Calculated properties

At the r2SCAN+rVV10 level, I4/m Ti5Se4(110) on Im-3m Mo(110) shows a separation work of 2.31 J/m2, a d_min (film–substrate) of 2.51 angstrom and a Φ(Ti5Se4) − Φ(Mo) of -1.11 eV.
According to r2SCAN+rVV10, a hexagonal NbAu2(10-11)/β-WP2(010) stack has a separation work of 2.55 J/m2, a d_min (film–substrate) of 2.37 angstrom and a Φ(NbAu2) − Φ(WP2) of -0.343 eV.
According to r2SCAN+rVV10, a trigonal TiS2(0001)/cubic CaSe(100) stack has a separation work of 0.392 J/m2, a d_min (film–substrate) of 3.14 angstrom and an interface dipole Δ of 1.09 eV.
At the r2SCAN+rVV10 level, a cubic NbC(100)/rock-salt HoAs(100) stack shows a separation work of 1.11 J/m2, a d_min (film–substrate) of 2.56 angstrom and a Φ(NbC) − Φ(HoAs) of -0.316 eV.
At the r2SCAN+rVV10 level, a cubic K2SnCl6(110)/cubic GaAs(110) stack shows a separation work of 0.377 J/m2, a d_min (film–substrate) of 2.25 angstrom and an interface dipole Δ of 0.00619 eV.
According to r2SCAN+rVV10, a hexagonal LaCu2(10-11)/orthorhombic Cu3Ge(001) stack has a separation work of 2.49 J/m2, a d_min (film–substrate) of 2.34 angstrom and a Φ(LaCu2) − Φ(Cu3Ge) of -1.44 eV.
At the r2SCAN+rVV10 level, a monoclinic MnPS3(001)/rhombohedral CaPtF6(01-12) stack shows a separation work of 0.245 J/m2, a d_min (film–substrate) of 2.95 angstrom and an interface dipole Δ of -0.0464 eV.
At the r2SCAN+rVV10 level, a fcc Al(100)/hexagonal LaZn5(10-10) stack shows a separation work of 2.36 J/m2, a d_min (film–substrate) of 2.45 angstrom and a Φ(Al) − Φ(LaZn5) of 0.205 eV.
According to r2SCAN+rVV10, a rhombohedral TlBiS2(10-14)/cubic PbS(110) stack, fit 4 has a separation work of 0.504 J/m2, a d_min (film–substrate) of 2.80 angstrom and an interface dipole Δ of 0.0718 eV.
According to r2SCAN+rVV10, a rock-salt NaH(100)/trigonal BaMg2Bi2(10-11) stack has a separation work of 0.367 J/m2, a d_min (film–substrate) of 1.97 angstrom and an interface dipole Δ of -1.25 eV.
At the r2SCAN+rVV10 level, a D03 Fe3Al(111)/cubic Fe(111) stack, fit 3 shows a separation work of 6.17 J/m2, a d_min (film–substrate) of 2.42 angstrom and a Φ(Fe3Al) − Φ(Fe) of -0.0557 eV.
According to r2SCAN+rVV10, Cu(001) in contact with rutile-structured TiO2(101) (remark: this method failed a lab check: a work of adhesion's change between two substrates) has an ideal work of separation (W_sep) of 1.12 J/m2, a work of adhesion W_ad (at most 2γ_metal) of 1.12 J/m2 and an equilibrium wetting angle θ_eq of 116 degrees.
At the r2SCAN+rVV10 level, a trigonal Sc2C(0001)/zinc-blende AlSb(111)B stack (remark: this method failed a lab check: work of separation) shows a separation work of 2.55 J/m2.
According to r2SCAN+rVV10, a bcc Li(100)/bcc Cs(100) stack has a separation work of 0.305 J/m2, a d_min (film–substrate) of 3.59 angstrom and a Φ(Li) − Φ(Cs) of 1.07 eV.
At the r2SCAN+rVV10 level, a hexagonal BaAgSb(0001)/monoclinic Ta2O5(100) stack shows a separation work of 0.641 J/m2, a d_min (film–substrate) of 2.72 angstrom and an interface dipole Δ of -2.89 eV.
According to r2SCAN+rVV10, a tetragonal CaMoO4(001)/cubic PbTe(100) stack has a separation work of 0.300 J/m2, a d_min (film–substrate) of 2.94 angstrom and an interface dipole Δ of -0.107 eV.